Simulation summary

With r2SCAN+rVV10, we obtain for the removal of one surface atom as CF4(g) on initially bare diamond(100), with symmetric dimers (2×1), after adsorbing 7.9 F per nm² (1.01 nm² cell) (remark: not checked against measurements; an upper bound; r2SCAN+rVV10's magnetism here may be an artefact) a removal energy at the easiest site found, with any ligands taken from the surface of 8.49 eV.
Calculations on the first transition state in the aqueous cleavage of the Si-O bond of Si(NHSiH3)2(OH)-OSiH3 (a cluster model of silicon oxynitride) by H3PO4 (3 further explicit waters, etchant at 1 mol/L, associative path; at this point: Si-O forms) with ωB97M-V/SMD//B3LYP-D4 yield a Wiberg index of the scissile Si–O bond to the leaving group of 0.63, an IAO atomic charge at the Si centre of 1.81 e, an intrinsic atomic orbital (IAO) charge of the departing oxygen of -1.02 e and a Si-O Wiberg bond order (forming bond) of 0.24.